Computed values

DFT (LDA) gives antimony incorporated on the titanium sublattice in TiCr2 (Fd-3m) (x_Sb = 12.5%) a N(E) within ~0.4 eV of EF of 0.683 states/eV per atom.
SCAN predicts that a neutral gold-on-bismuth antisite in Mg6AuBi2 (P-62m) (27-atom supercell) has a N(E) within ~0.4 eV of EF of 0.314 states/eV per atom.
DFT-r2SCAN gives Fe8NiGa3 (P1) (close dopant pair) (remark: doubtful: the cells may differ in a second way, such as a distortion that only some of them made, so their differences needn't come from the stated change) a pairwise interaction energy ΔE_int (positive = repulsive) of -0.175 eV.
DFT-PBEsol gives Zr2Co3Si5 (C2/c) a N(E) within ~0.4 eV of EF of 0.359 states/eV per atom, an electron spin polarization in an energy window around EF of -1.96 % and a maximum local spin moment of 0.276 Bohr magnetons.
AM05 predicts that a (100) slab of Sc2HfGe2 (P4/mbm) (film thickness 3.6 Å) has a N(E) within ~0.2 eV of EF of 1.519 states/eV per atom.
SevenNet-0+D3(BJ) (machine-learned potential) gives a neutral copper interstitial in Rb2CuF5 (P4/mmm) (32-atom simulation cell, with respect to the elemental phases) a defect formation enthalpy ΔHf of -1.96 eV.
DFT-r2SCAN predicts that the (100) surface of Y2Cr2CSi2 (C2/m) (8.5 Å film) has a magnetic moment of 0.74 μ_B/atom.
HISS predicts that lead sesquioxide (Pb2O3) (Pnma) has a computed Eg (direct) of 1.574 eV.
r2SCAN+D3(BJ) gives a freestanding sheet of AlPSe3 (R3) (4-layer stack) a cleavage energy Ecl of 0.36 J m-2.
DFT-HSE06 gives hafnium incorporated on the titanium sublattice (site 1 of 3) in ordered TiPtGe0.4Si0.6 (Imm2) (x_Hf = 10%) an a-axis length of 4.173 Å, a unit cell dimension b of 20.86 Å, a unit-cell edge length c of 5.909 Å, an avg. dopant–NN distance (4 neighbors) of 2.609 Å and a lattice volume change on a per-atom basis of 1.168 %.
MS-B86bl gives silicon incorporated on the arsenic sublattice (site 1 of 5) in As5Te7I (P1) (1 in every 10 substituted) a computed HOMO-LUMO energy gap ΔEHL of 0.000 eV.
AM05 predicts that the (100) surface of NiZrP2 (P4/nmm) (7.2 Å film) has a N(E) within ~0.2 eV of EF of 0.647 states/eV per atom.
DFT-r2SCAN gives a (010) slab of BaRu2Ge2 (Fddd) (film thickness 15.7 Å) a surface energy per unit area of 1.57 J m-2.
HISS gives a (11-20) slab of RbTlI2 (R3m) (film thickness 7.4 Å) a computed Eg (direct) of 3.713 eV.
HSEsol predicts that Zr3CoGe2 (Pnma) has a N(E) within ~0.4 eV of EF of 0.470 states/eV per atom.
DFT-PBEsol predicts that LaNi4In6 (I-42m) has a lowest q = 0 optical phonon frequency ν_opt (minus sign if imaginary) of 47.84 cm^-1.